DFT results

| Formula | Symmetry | Case | Functional | Result |
|---|---|---|---|---|
| InGaS₂ | - | nanosheet | PBEsol+SOC | computed electronic band gap 2.04 eV |
| TaCo₃ | Pm3̄m | keeping the FeCo₃ lattice | DFT (PBEsol) | C44 251.3 GPa; maximum local spin moment 0.000 Bohr magnetons; Poisson's ratio (Hill) 0.287; polycrystalline longitudinal elastic wave velocity v_l 6.839 km/s; aggregate shear-wave velocity V_S 3.740 km/s; elastic-constant Debye temperature T_D 565.1 K |
| GaAl₃N₄ | Pm | +3.6% strain along [100], no Poisson relaxation | DFT (PBEsol) | strain energy per atom 15.24 meV per atom; uniaxial stress (tension positive) 12.62 GPa |
| FeCoCu | P3m1 | on the lattice of FeCoPt | DFT (PBEsol) | average nearest-neighbour interatomic distance 2.517 Å; mean distance between the copper site and the 12 closest atoms 2.639 Å |
| InGa2Al2As5 | Cm | - | DFT (PBE) | atomic volume 24.7 Å^3/atom |
| SrZrO₃ | I4/mcm | keeping the BaZrO₃ lattice | DFT-LDA | conduction-band effective mass 0.65 m₀ |
| Ga₃AlP₄ | R3m | [11̄00]–[112̄0] shear strain: +6.75% | DFT (PBEsol) | average nearest-neighbour interatomic distance 2.334 Å; shortest bond length from P to its first coordination sphere 2.331 Å; longest center-to-vertex distance in the P coordination polyhedron 2.387 Å |
| WMoSe₃Te | P3m1 | - | rev-vdW-DF2 | atomic volume 21.7 Å^3/atom |